Computed values

Formula, Symmetry, System, Method, Remark, Result
dissociation of adsorbed SiH₃SiHSiH₃ to adsorbed SiH₃SiH and SiH₃ on Si-terminated HfSi(210) (lattice constants b < c < a), -, -, harmonic transition-state theory on optB88-vdW//rev-vdW-DF2, the same calculation in rev-vdW-DF2 missed its lab check on barriers, log10 of the forward rate constant in s⁻¹ at 200 °C 7.3; log10 of the forward rate constant in s⁻¹ at 300 °C 8.3; log10 of the forward rate constant in s⁻¹ at 400 °C 8.9
reactant complex of the gas-phase ligand exchange Co(acac)2 + BCl3 → Co(acac)Cl + BCl2OC(CH3)(CHC(CH3)(O)), -, quartet; acac: acetylacetonate, ωB97X-D3(BJ), -, entropy relative to the separated reactants at 298 K and 1 bar -149.5 J/(mol K); overall charge on the first reactant's atoms by Hirshfeld (stockholder) partitioning 0.00 e; integrated spin density on the atoms of reactant 1 3.00
adsorbed C₂H₅ on Ru(0001) with preadsorbed CH₂CHCH₂ at 2.9 per nm², -, supercell area of 1.02 nm², optB88-vdW//rev-vdW-DF2, the same calculation in rev-vdW-DF2 missed its lab check on clean surfaces, formation energy relative to CH₄(g) and H₂(g) 1.01 eV; adsorption energy relative to that on the clean surface (positive = destabilized) 0.19 eV
titanium monosilicide, Pnma, "vacancy-assisted Pt migration, on the Si site, paired with a V_Si, axes b < c < a", PBEsol on r2SCAN geometries, not checked against measurements; an upper bound; activation energies built on it missed their lab check, "activation energy for migration in the [010] direction 3.08 eV; upper bound on the 3D migration barrier 3.14 eV; highest transition-state energy among the impurity hops, referenced to the ground-state impurity–vacancy complex 0.64 eV"
α-quartz SiO2(0001) with 9.7 geminal silanols per nm², -, "etch step (*O)SiCl3 + HCl(g) → *OH + SiCl4(g) (HCl breaking the last Si-O back bond; once the site has reacted with 1 HCl), 1.44 nm² cell", transition-state theory on rev-vdW-DF2//r2SCAN+rVV10, r2SCAN+rVV10 missed its lab check on barriers; a higher saddle may lie on the way, log₁₀ of the barrier-crossing rate (s⁻¹ per free site) from the gas phase at 25 °C and 1 Torr -27.2; log₁₀ of the barrier-crossing rate (s⁻¹ per free site) from the gas phase at 250 °C and 1 Torr -14.7; log₁₀ of the barrier-crossing rate (s⁻¹ per free site) from the gas phase at 600 °C and 1 Torr -7.9; base-10 logarithm of the first-order rate constant in s⁻¹ for reaction of the adsorbed reactant at 25 °C -22.5; base-10 logarithm of the first-order rate constant in s⁻¹ for reaction of the adsorbed reactant at 250 °C -7.9; base-10 logarithm of the first-order rate constant in s⁻¹ for reaction of the adsorbed reactant at 600 °C -0.2
substitutional Sb on a Si site at the C54 TiSi₂(001)/Ta-terminated WC-type TaN(0001) coincidence interface, -, "one solute in every 1.38 nm², 7:19 surface cells coincident, 4.2° twist, TaN lattice strained by -1.2% and -1.8%, axes ordered from a (shortest) to c (longest)", GGA-PBEsol, "not checked against measurements; an idealized interface, with no sites tried inside the TaN", energy of the solute at its most stable segregation site minus that on a substitutional site in bulk TiSi₂ -0.36 eV
a-Ga-Zn-O (cation ratio Ga:Zn = 1:1), -, "O atom (bonded to 2 Ga and 2 Zn at 1.86 to 2.21 Å), no defects, quench #5", r2SCAN with semicore states, such values missed their lab check; a learned potential made the glass, ¹⁷O NMR quadrupolar coupling parameter C_Q 2.71 MHz
w-aluminium nitride, -, "defect pair of a vacant N site and substitutional B on the Al site, charge +2, Cs symmetry, local vibrational mode: the 2nd highest of 2", r²SCAN, -, harmonic vibrational frequency 952 1/cm; mode wavenumber in the harmonic approximation (defect B as B-10 rather than B-11) 980 1/cm